DFT results

## amorphous SiO2 with 4.1 OH/nm², reaction O-H* + HfCp2Cl2 → O-Hf(C5H5)2Cl* + HCl (HfCp2Cl2 = dichlorobis(cyclopentadienyl)hafnium) at a full inhibitor layer of (dimethylamino)trimethylsilane (bound by SiMe3(NMe2) + H* → SiC3H9* + C2H7N; 2.8 per nm²), less one molecule per cell,, 1.45 nm² cell
r2SCAN+rVV10 results
remark: one patch of a glass that a learned potential made; the slab has a lower form
reacting H-Cl distance at the transition state: 1.50 Å
reacting Hf-O distance at the transition state: 2.20 Å
reacting O-H distance at the transition state: 1.28 Å
reacting Hf-Cl distance at the transition state: 3.57 Å

## a-InGaZnO (In:Ga:Zn = 2:1:2), O atom (bonded to 2 In, 1 Ga and 1 Zn; 3.38 Å from the defect) at an O vacancy holding one H (charge -1; as H on metal; the missing O was bonded to 2 In and 2 Zn; nearest metals In at 2.2 Å, In at 2.2 Å, Zn at 2.5 Å, Zn at 2.9 Å and Zn at 3.0 Å)
HSE06 on r2SCAN geometries results
remark: such values missed their lab check; a learned potential made the glass; it may ionize in a larger cell; metals trap two of the electrons, and in HSE06 such forms are almost never as stable as charge +1; includes a lasting rearrangement of the glass
¹⁷O quadrupolar coupling constant C_Q: 1.56 MHz

## adsorbed O atom on the Si-terminated tetragonal MoSi2(112) surface precovered with 16.9 Si atoms/nm², 1.24 nm² cell
rev-vdW-DF2 results
remark: the surface itself rearranges; the layer rearranges into a lower form than its reference
d_min(O–Si), adsorbate O to surface Si: 1.69 Å

## gaseous GaC4H13N2 in the saturated vapor over solid Ga2(C2H7N2)2(Me)4 (C2H7N2 has SMILES CN(C)[NH-]), molecular crystal, space group P-1, 1 formula unit per primitive cell
r2SCAN+rVV10//rev-vdW-DF2 results
remark: the same calculation in rev-vdW-DF2 missed its lab check on differences between like compounds; melting and decomposition are ignored
mole fraction at T(P_vap = 1 Torr): 7.6e-07

## clean (0001) facet of Ru, reaction Hf(OtBu)4 → Hf(OtBu)3* + OtBu* (Hf(OtBu)4 = tetrakis(tert-butoxo)hafnium) at a full inhibitor layer of aniline (bound by aniline → C6H6N* + ½ H2; 1.9 per nm²), less one molecule per cell,, 1.57 nm² cell, gas at 10 Pa
transition-state theory on optB88-vdW//r2SCAN+rVV10 results
remark: not checked against measurements; with estimated vibrations
Arrhenius activation energy of the reaction from the adsorbed state at 250 °C: 0.65 eV
log10 of the forward rate constant from the adsorbed state (s⁻¹) at 250 °C: 6.9
log10(k_−1/s⁻¹) for the reverse step at 250 °C: 6.5
lg(r_f / s⁻¹) per site, reverse reaction excluded, T = 250 °C: 3.8

## Si (Fd-3m, cubic), ordered alloy with Ge substituting for 1 of 32 Si atoms, neutral Si31Ge cell of symmetry I-43m, in shear on (111) along [11-2], other stresses relaxed
r²SCAN results
strain along the plane normal under 1.4% shear: 0.0 %
strain along the plane normal under 3.5% shear: 0.0 %
strain along the plane normal under 7% shear: 0.1 %
strain along the plane normal under 10.5% shear: 0.1 %
strain along the plane normal under 14% shear: 0.2 %
strain along the plane normal under 17.5% shear: 0.1 %

## gas-phase dissociation Hf(vinyl)4 → Hf(vinyl)3 + C2H3
PBE0-D3(BJ)//ωB97X-D3(BJ) results
remark: not checked against measurements
bond dissociation energy at 0 K: 3.57 eV

## gaseous Sn(SH)4, name: tetrakis(sulfanyl)tin
ωB97M-V//ωB97X-D3(BJ) results
S 3p contribution to the hole orbital after ionisation without geometry relaxation: 99 %
rms radius of the orbital vacated by ionization without geometry relaxation: 2.1 Å